AlBN2 [P-4m2] / DFT-HSE06 / enthalpy of formation: -1.03 eV per atom